Computed values

1. clean C54 TiSi<sub>2</sub>(001) surface, surface Ti atom (bonded to 7 Si, and to Ga of the adsorbate; level with the adsorbate-free surface's top heavy atom) beside reacted GaEt3 (split into C4H10Ga (on Si and Ti) and C2H5 (on Si and Ti)), coverage 0.64 per nm²: r2SCAN ΔSCF on r2SCAN+rVV10 geometries (remark: its lab check passed, but had no case like this; the thin slab distorts; the surface is metastable, as it has a lower form; its calibration, in a metal, may not carry over; other products may be lower) BE(Ti 2p3/2) relative to the Fermi edge with single-line experimental calibration 453.96 eV
2. bare TiN (100) substrate, surface Ti atom (bonded to 5 N, and to F of the adsorbate; 0.1 Å above the adsorbate-free surface's top heavy atom; one of 2 alike) beside reacted octafluorocyclobutane (split into C4F6 (on Ti) and 2 × F (on Ti)), coverage 0.86 per nm²: r2SCAN ΔSCF on r2SCAN+rVV10 geometries (remark: its lab check passed, but had no case like this; its calibration, in a metal, may not carry over; other products may be lower) BE(Ti 2p3/2) relative to the Fermi edge with single-line experimental calibration 455.56 eV